{"compound": "the reaction COH* → OH* + C* on Ru(10-15)", "method": "harmonic transition-state theory on rev-vdW-DF2", "remark": "this method missed its lab check on barriers", "log10 of the rate constant of the forward reaction in s⁻¹ at 200 °C": 8.6, "log10 of the rate constant of the forward reaction in s⁻¹ at 300 °C": 9.3, "log10 of the rate constant of the forward reaction in s⁻¹ at 400 °C": 9.8, "log₁₀(k_−1/s⁻¹), reverse step, per site with θ = 1 for each reacting adsorbate, T = 300 °C": 1.0}